## Al₅InN₆ (space group P2/m, No. 10), neutral aluminum vacancy (site 2 of 3), 24-atom cell
LAK results
remark: doubtful: the moment doesn't fit the electron count, so bands are partly filled on this k-mesh
total spin moment per cell: 2.656 Bohr magnetons
highest spin magnetic moment among all atomic sites: 0.412 Bohr magnetons